{"compound": "Y2PdAg", "space_group": "P4/mmm", "system": "(110) surface, 5.0 Å film", "method": "PBEsol", "E_vac − E_F [eV]": 3.07}
{"compound": "Sc2AgGa", "space_group": "P4/mmm", "system": "(110) surface, 9.3 Å film", "method": "PBEsol", "E_vac − E_F [eV]": 3.80}
{"compound": "orthorhombic HfTi5Ga6(001) surface", "space_group": "Immm", "system": "11.9 Å thick film", "method": "HSE06", "E_vac − E_F [eV]": 4.09}
{"compound": "cubic SnPtGe(110) surface", "space_group": "F-43m", "system": "8.8 Å thick film", "method": "optB88-vdW", "E_vac − E_F [eV]": 4.48}
{"compound": "orthorhombic Ti3Ru(010) surface", "space_group": "Cmcm", "system": "4.4 Å thick film", "method": "HSE06", "E_vac − E_F [eV]": 4.22}
{"compound": "tetragonal La2Y4Sn3O2(101) surface", "space_group": "I4/mmm", "system": "13.7 Å thick film", "method": "HISS", "E_vac − E_F [eV]": 2.68}
{"compound": "rhombohedral Ta7V6(10-11) surface", "space_group": "R-3m", "system": "12.9 Å thick film", "method": "r2SCAN+rVV10", "E_vac − E_F [eV]": 4.19}
{"compound": "tetragonal CoPtNi3Al3(110) surface", "space_group": "P4mm", "system": "6.0 Å thick film", "method": "r2SCAN+rVV10", "E_vac − E_F [eV]": 5.02}
{"compound": "YIn6", "system": "(100) thin film, approximately 10 Å thick, with Sn on the outermost In sites", "method": "PBEsol", "E_vac − E_F [eV]": 4.27}
{"compound": "orthorhombic MnCo(100) surface", "space_group": "Pmma", "system": "11.6 Å thick film", "method": "v2-sregTM", "E_vac − E_F [eV]": 5.37}
{"compound": "monoclinic Pt5Cu(100) surface", "space_group": "C2/m", "system": "11.6 Å thick film", "method": "HSE06", "E_vac − E_F [eV]": 5.88}
{"compound": "monoclinic Zr3W3N4(100) surface", "space_group": "C2", "system": "11.8 Å thick film", "method": "r2SCAN", "E_vac − E_F [eV]": 3.34}
{"compound": "HfNb2Sn", "space_group": "P21/m", "system": "(100) surface, 12.7 Å film", "method": "SOGGA", "E_vac − E_F [eV]": 3.84}
{"compound": "Cu3Al", "space_group": "P3m1", "system": "(11-20) surface, 4.0 Å film", "method": "HSE06", "E_vac − E_F [eV]": 4.54}
{"compound": "Nb10Mo", "space_group": "C2/m", "system": "(001) surface, 18.5 Å film", "method": "r2SCAN+SOC", "E_vac − E_F [eV]": 3.78}
{"compound": "monoclinic SnMoSe3Te", "space_group": "Pm", "system": "ultrathin sheet, thickness 1 layer", "method": "HSE12s", "remark": "doubtful", "E_vac − E_F [eV]": 5.67}